DFT results

DFT (PBE) predicts that Fe8Co5Ni3 intermetallic in P2/m, #10 (-1.6% isotropic strain within the (001) plane) has a calculated energy band gap of 0.00 eV.
r2SCAN meta-GGA predicts that InAlO3 in R-3c (on the lattice of YAlO3) has a calculated energy band gap of 2.54 eV.
HSE06 hybrid DFT gives K4HgCS in R3m, #160 a calculated energy band gap of 0.85 eV.
HSE06@PBE predicts that the aluminum indium gallium arsenide AlIn2GaAs4 in P-42m, #111 (uniaxial [001] strain of +1.6%, laterally clamped) has a calculated energy band gap of 0.84 eV.